First-principles data

ScCr2AlO6 (R3, #146) (-0.8% uniaxial strain along [0001]) was studied in hybrid DFT (HSE06), where its magnetization M equals 0.60 Bohr magnetons per atom.
Within WC, LaPdMnGe2 (I-4m2, #119) (spins parallel) is found to have a magnetization M of 0.73 Bohr magnetons per atom.
MgCoAgIn (P-42m) was studied in DFT-PBEsol, where its magnetization M equals 0.18 Bohr magnetons per atom.
Within DFT (LDA), Co4CuAg (P4/mmm, #123) is found to have a magnetization M of 1.02 Bohr magnetons per atom.
Within optB88-vdW, MoFeIrGe (R3m, #160) is found to have a magnetization M of 0.00 Bohr magnetons per atom.
Within SOGGA, BaCuMnTe3 (P21/m) is found to have a magnetization M of 0.67 Bohr magnetons per atom.
CrZn3 (I4/mmm, #139) was studied in DFT-PBEsol, where its magnetization M equals 0.65 Bohr magnetons per atom.
Within BEEF-vdW, Ti7In4 (R-3m, #166) (+1% uniaxial strain along [0001]) (remark: doubtful) is found to have a magnetization M of 0.16 Bohr magnetons per atom.
ZrMnPt2 (I-4m2, #119) (spins up-up-down) was studied in DFT (r2SCAN), where its magnetization M equals 0.34 Bohr magnetons per atom.
Within DFT (r2SCAN), HfTa2VO8 (C222, #21) (at 6 GPa) is found to have a magnetization M of 0.23 Bohr magnetons per atom.
Within SCAN, Cu2MnGeS4 (I-42m) is found to have a magnetization M of 0.63 Bohr magnetons per atom.
Within hybrid DFT (HSE06), Cu5Fe (Cmmm, #65) is found to have a magnetization M of 0.57 Bohr magnetons per atom.
Within PBEsol+SOC, TiMnCo4 (F-43m, #216) (-1.5% biaxial strain in the (001) plane) is found to have a magnetization M of 1.27 Bohr magnetons per atom.
HfVSnS6 (Cm, #8) was studied in DFT (LDA), where its magnetization M equals 0.09 Bohr magnetons per atom.
Within vdW-DF-C09, Ca2IrInO6 (C2/m, #12) (on the lattice of Sr2IrInO6) is found to have a magnetization M of 0.19 Bohr magnetons per atom.
Within rMS-RPBEl, TiNiCo2 (P4/mmm, #123) is found to have a magnetization M of 0.45 Bohr magnetons per atom.
Within PBEsol+SOC, hexagonal Laves phase Mn2Co3Ge (P63/mmc, #194) is found to have a magnetization M of 1.90 Bohr magnetons per atom.
SrCaCoMoO6 (P42/m, #84) was studied in DFT (r2SCAN), where its magnetization M equals 0.30 Bohr magnetons per atom.
Mg2LaSmCu4 (P-6m2, #187) (+1% uniaxial strain along [0001]) was studied in DFT-PBEsol, where its magnetization M equals 0.76 Bohr magnetons per atom.
Within DFT (r2SCAN), Fe3Rh4Si (I4/mmm, #139) is found to have a magnetization M of 0.00 Bohr magnetons per atom.
Fe2Pd3Ni3 (Pmmm, #47) was studied in hybrid DFT (HSE06) (remark: doubtful: it relaxed to a cell whose proportions differ from the given one's by over 8%), where its magnetization M equals 1.31 Bohr magnetons per atom.
MnF3 (C2/c, #15) (spins parallel) was studied in DFT-PBEsol, where its magnetization M equals 1.00 Bohr magnetons per atom.
Within PBE0, In2VF6 (C2/m) (spins alternating (110) planes) is found to have a magnetization M of 0.00 Bohr magnetons per atom.
VPd5Si (P4/mmm) was studied in LDA (VWN), where its magnetization M equals 0.19 Bohr magnetons per atom.
Within DFT (r2SCAN), Ce2CuRh5B2 (I4/mmm, #139) is found to have a magnetization M of 0.06 Bohr magnetons per atom.
Al3NiS6 (R-3, #148) was studied in DFT-PBEsol, where its magnetization M equals 0.09 Bohr magnetons per atom.
Hf2MnNi2 (Immm, #71) was studied in BEEF-vdW, where its magnetization M equals 0.56 Bohr magnetons per atom.
Within BEEF-vdW, SnVS3Se (Pm, #6) is found to have a magnetization M of 0.15 Bohr magnetons per atom.
Within DFT (r2SCAN), CrPtF6 (P-1, #2) (spins alternating (001) planes) (remark: doubtful: the run may have ended in a false, metastable or unconverged electronic or spin state) is found to have a magnetization M of 0.00 Bohr magnetons per atom.
Within PBEsol+SOC, Ti3MnFe2 (P4/mmm, #123) (remark: doubtful) is found to have a magnetization M of 0.06 Bohr magnetons per atom.
Mn2PtNi6 (C2/m, #12) was studied in LDA (VWN), where its magnetization M equals 1.04 Bohr magnetons per atom.
Within DFT (r2SCAN), NbMnAl (P63/mmc, #194) (spins alternating (11-20) planes) is found to have a magnetization M of 0.00 Bohr magnetons per atom.